At the optB88-vdW//rev-vdW-DF2 level, the reaction Rh(C2H4)(Cp)* → Rh(C2H4)* + (Cp)* on Rh(100) (remark: the same calculation in rev-vdW-DF2 missed its lab check; a bond is so stretched that an adsorbate may be little more than its pieces; a pose with a barely broken bond is lower; the barrier may be far too high, as the path may not begin at the reactant's lowest pose) shows a transition-state energy relative to the adsorbed reactant of 0.67 eV.

At the r2SCAN+rVV10//rev-vdW-DF2 level, the reaction Ir(acac)3* → Ir(CH3C(O)CC(CH3)O)(acac)2* + H* on Ir(111) precovered with 11.2 Al per nm² (1.61 nm² cell, acac: acetylacetonate) (remark: the same calculation in rev-vdW-DF2 missed its lab check on clean surfaces' barriers; the surface itself rearranges; the layer rearranges into a higher form than its reference, and a lower one may exist; the search may have missed a lower arrangement of the layer) shows a transition-state energy relative to the adsorbed reactant of 1.41 eV.

According to RPBE//rev-vdW-DF2, the surface reaction MoOI4_ads → MoOI3_ads + I_ads on tetragonal MoSi2(110) terminated by both Mo and Si atoms has a transition-state energy relative to the adsorbed reactant of 0.16 eV and an Ea,app (from the gas-phase reactant) of -3.93 eV.

At the optB88-vdW//rev-vdW-DF2 level, the reaction Ru(C6H6)(chd)* → Ru(chd)* + C6H6* on Ru(10-15) precovered with 11.8 H per nm² (1.69 nm² cell, chd: 1,3-cyclohexadiene) (remark: the same calculation in rev-vdW-DF2 missed its lab check on clean surfaces' barriers; an adsorbate's ring lies on the surface, and has nearly left its metal) shows a transition-state energy relative to the adsorbed reactant of 0.35 eV.

According to optB88-vdW//rev-vdW-DF2, the reaction Al(CH3)2Cl* → Al(CH3)2* + Cl* on Al-terminated Al3Ti(110) precovered with 3.6 CH3CH(CH3)O per nm² (1.4 nm² cell) (remark: the same calculation in rev-vdW-DF2 missed its lab check on clean surfaces' barriers; the layer rearranges into a higher form than its reference, and a lower one may exist; an adsorbed state may be short-lived; the saddle has no imaginary mode on a rigid slab) has a transition-state energy relative to the adsorbed reactant of 0.52 eV.

At the rev-vdW-DF2 level, adsorbed HCl splitting into Cl* and H* on the Ni/Si-terminated NiSi (111) facet precovered with 6.9 Cl per nm² (cell cross-section 1.16 nm^2) (remark: this method missed its lab check on clean surfaces' barriers) shows a transition-state energy relative to the adsorbed reactant of 0.63 eV, an Ea,app (from the gas-phase reactant) of 0.36 eV and a transition-state energy relative to that on the clean surface, both referenced to the gas phase of 0.58 eV.

At the optB88-vdW//rev-vdW-DF2 level, the reaction Ni(tmeda)Cl2* → Ni(CH3N(CH3)CH2CHN(CH3)CH3)Cl2* + H* on Al/Ni-terminated NiAl(110) precovered with 11.0 H per nm² (1.64 nm² cell, tmeda: tetramethylethylenediamine) (remark: the same calculation in rev-vdW-DF2 missed its lab check on clean surfaces' barriers; the surface itself rearranges) shows a transition-state energy relative to the adsorbed reactant of 2.74 eV, an Ea,app (from the gas-phase reactant) of 0.67 eV and a transition-state energy relative to that on the clean surface, both referenced to the gas phase of 0.16 eV.

At the optB88-vdW//rev-vdW-DF2 level, Si2H6* → 2 SiH3* on Br-precovered Mo(321) (6.3 Br/nm²) (cell cross-section 1.11 nm^2) (remark: the same calculation in rev-vdW-DF2 missed its lab check on clean surfaces' barriers; an adsorbed state may be short-lived; it may split as it lands; the barrier may be far too high, as the path may not begin at the reactant's lowest pose; the layer rearranges into a higher form than its reference, and a lower one may exist; only an estimate, as no saddle converged) shows a transition-state energy relative to the adsorbed reactant of 0.74 eV.

According to r2SCAN+rVV10//rev-vdW-DF2, the dissociation of adsorbed Hf(NH3)I2 into adsorbed Hf(NH2)I2 and H on the Hf/N-terminated HfN(100) surface (remark: the same calculation in rev-vdW-DF2 missed its lab check; the barrier may be too low, as DFT didn't follow the whole path) has a transition-state energy relative to the adsorbed reactant of 0.65 eV.

According to RPBE//rev-vdW-DF2, the SiH3CH3* → CH3* + SiH3* step on a mixed Co/Si-terminated CoSi(100) slab carrying 1.3 co-adsorbed iPr-amd per nm² (1.56 nm² cell, iPr-amd: N,N'-diisopropylacetamidinate) (remark: it may split as it lands; the barrier may be too high, as the path starts above the reactants' lowest state) has a transition-state energy relative to the adsorbed reactant of 1.21 eV.

At the optB88-vdW//rev-vdW-DF2 level, the bond scission step AlH(CH3)2* → Al(CH3)2* + H* on the Al/Sc-terminated (111) facet of Al3Sc at an initial coverage of 8.6 Br* per nm² (cell cross-section 1.16 nm^2) (remark: the same calculation in rev-vdW-DF2 missed its lab check on clean surfaces' barriers; the saddle has no imaginary mode on a rigid slab) shows a transition-state energy relative to the adsorbed reactant of 0.00 eV.

According to optB88-vdW//rev-vdW-DF2, the reaction cyclo[CCHCHCHCH]* → cyclo[CCCHCHCH]* + H* on Al-terminated Ni2Al3(10-11) (remark: the same calculation in rev-vdW-DF2 missed its lab check; the barrier may be far too high, as the path may not begin at the reactant's lowest pose) has a transition-state energy relative to the adsorbed reactant of 1.38 eV.

According to optB88-vdW//rev-vdW-DF2, the reaction MoOCl3* → MoOCl2* + Cl* on Si-terminated Mo5Si3(110) (remark: the same calculation in rev-vdW-DF2 missed its lab check; a bond is so stretched that an adsorbate may be little more than its pieces; the barrier may be too low, as DFT didn't follow the whole path) has a transition-state energy relative to the adsorbed reactant of 0.17 eV.

At the RPBE//rev-vdW-DF2 level, the reaction cyclo[CH(SiH)CHCHCHCH]* → cyclo[CH(Si)CHCHCHCH]* + H* on Si/Ti-terminated C54-TiSi2(131) (axes a < b < c) shows a transition-state energy relative to the adsorbed reactant of 0.30 eV.

At the optB88-vdW//rev-vdW-DF2 level, the surface reaction cyclo[CH2CH2CHCHCH2CHCHCH](ads) → cyclo[CCHCH2CH2CHCHCH2CH](ads) + H(ads) on Pt(111) (remark: the same calculation in rev-vdW-DF2 missed its lab check) shows a transition-state energy relative to the adsorbed reactant of 0.77 eV.

At the r2SCAN+rVV10//rev-vdW-DF2 level, the reaction SiIOCH(CH3)2* → SiOCH(CH3)2* + I* on Si/Ti-terminated Ti5Si3(0001) (remark: the same calculation in rev-vdW-DF2 missed its lab check; run without spin, with rev-vdW-DF2's change with spin added; the program warned about an electronic state) shows a transition-state energy relative to the adsorbed reactant of 0.87 eV.

According to optB88-vdW//rev-vdW-DF2, SiClF3(a) → SiF3(a) + Cl(a) on Si-terminated t-WSi2(112) predosed to a coverage of 9.6 F atoms/nm² (cell cross-section 1.24 nm^2) (remark: the same calculation in rev-vdW-DF2 missed its lab check on clean surfaces' barriers; the surface itself rearranges; the barrier may be too high, as the path starts above the reactants' lowest state; the layer rearranges into a higher form than its reference, and a lower one may exist; may include a further rebuilding of the surface) has a transition-state energy relative to the adsorbed reactant of 2.18 eV.

At the rev-vdW-DF2 level, the dissociation of adsorbed AlClF into adsorbed AlF and Cl on the Al/Ru-terminated RuAl(110) surface (remark: this method missed its lab check) shows a transition-state energy relative to the adsorbed reactant of 0.13 eV.

According to rev-vdW-DF2, SiHI3(ads) → SiI3(ads) + H(ads) on HfSi(210) (Si termination, b < c < a setting) (remark: this method missed its lab check; an adsorbate has partly split; it probably has a faster way to split; only an estimate, as no saddle converged; further bonds break past the saddle) has a transition-state energy relative to the adsorbed reactant of 0.88 eV.

According to rev-vdW-DF2, the reaction SiH3N(CH3)2* → SiH2N(CH3)2* + H* on Si-terminated IrSi(011) (axes b < a < c) precovered with 3.8 PF3 per nm² (cell cross-section 1.57 nm^2) (remark: this method missed its lab check on clean surfaces' barriers; the layer rearranges into a higher form than its reference, and a lower one may exist) has a transition-state energy relative to the adsorbed reactant of 0.38 eV.

At the r2SCAN+rVV10//rev-vdW-DF2 level, the acac* → CH3CCHC(CH3)O* + O* step on the Co/Si-terminated (110) facet of CoSi2 (acac: acetylacetonate) (remark: the same calculation in rev-vdW-DF2 missed its lab check) shows a transition-state energy relative to the adsorbed reactant of 0.56 eV.

According to r2SCAN+rVV10//rev-vdW-DF2, Ti(C6H6)(a) → Ti(a) + C6H6(a) on the TiN(100) surface terminated by both N and Ti (remark: the same calculation in rev-vdW-DF2 missed its lab check; the top lies below the separated reactants or products) has a transition-state energy relative to the adsorbed reactant of 1.86 eV.

At the r2SCAN+rVV10//rev-vdW-DF2 level, the reaction AlH3(N(CH3)3)* → AlH2(N(CH3)3)* + H* on Al/Cu-terminated θ-CuAl2(101) (remark: the same calculation in rev-vdW-DF2 missed its lab check; a bond is so stretched that an adsorbate may be little more than its pieces; the path may not begin at the reactant's pose; it probably has a faster way to split) shows a transition-state energy relative to the adsorbed reactant of 0.15 eV.

At the r2SCAN+rVV10//rev-vdW-DF2 level, Al(CH3)2ClF* splitting into Al(CH3)ClF* and CH3* on the (110) facet of D0₂₃-ZrAl3, Al-terminated (remark: the same calculation in rev-vdW-DF2 missed its lab check) shows a transition-state energy relative to the adsorbed reactant of 0.90 eV.